Simulation summary

We ran HSE12 on NiIn2SnO6 (space group R3) and found that its effective mass of electrons is 0.25 m_0. When O (space group I4/mmm) (at 2 GPa) is calculated with vdW-DF2, the average volume per atom is 10.8 A^3/atom. We ran MACE-MPA-0 (machine-learned potential) on orthorhombic FeSe2 and found that its lowest zone-centre optic mode frequency (negative when imaginary) is 113.1 cm^-1. When MgPt4PdSb (space group P4/mmm) (under biaxial strain of -0.75% in the (001) plane) is calculated with HSEsol, the calculated band-gap energy is 0.00 eV.